{"formula": "clean (111) surface of rhodium", "case": "surface Rh atom (bonded to 9 Rh, and to Hf of the adsorbate; level with the adsorbate-free surface's top heavy atom) beside the adsorbed product of the step Hf(NMe2)4 → Hf(NMe2)3* + NMe2*, surface coverage 1.01 nm⁻²", "xc": "PBEsol ΔSCF on r²SCAN+rVV10 geometries", "remark": "its lab check passed, but had no case like this; the product may have lower forms", "Rh 3d5/2 binding energy (referenced to the Fermi level, calibrated to one measured line) [eV]": 306.91, "Rh 3d5/2 relative binding energy (substrate line set to zero) [eV]": -0.31}